Simulation summary

According to rev-vdW-DF2, LiZnGe (F-43m) has a lowest optical phonon at the zone centre (negative if imaginary) of 101.8 cm⁻¹.
According to PBEsol, Co3Si2 (R-3m) has a lowest optical phonon at the zone centre (negative if imaginary) of 79.36 cm⁻¹.
According to HSE06, Pd3Ge (Pm-3m) has a lowest optical phonon at the zone centre (negative if imaginary) of 34.74 cm⁻¹.
According to r2SCAN, ordered Zr0.5Ti0.5CoCuIn (P-4m2) (-1.6% biaxial strain parallel to (110)) has a lowest optical phonon at the zone centre (negative if imaginary) of 55.43 cm⁻¹.
At the PBEsol level, KLiF2 (R-3m) (remark: doubtful: two programs disagree under PBEsol) shows a lowest optical phonon at the zone centre (negative if imaginary) of 44.77 cm⁻¹.
At the PBEsol level, ordered Sc0.25In0.25Al0.5N (C2/m) shows a lowest optical phonon at the zone centre (negative if imaginary) of 163.6 cm⁻¹, a mean electronic relative permittivity of 7.506 and a long-wavelength refractive index (mean over directions) of 2.740.
At the MACE-MPA-0 (machine-learned potential) level, Hf3Cu2 (I4/mmm) (at 4 GPa) shows a lowest optical phonon at the zone centre (negative if imaginary) of 77.23 cm⁻¹.
According to PET-OMAD-S (machine-learned potential), SrTlAlTeSe3 (Aem2) has a lowest optical phonon at the zone centre (negative if imaginary) of 32.45 cm⁻¹.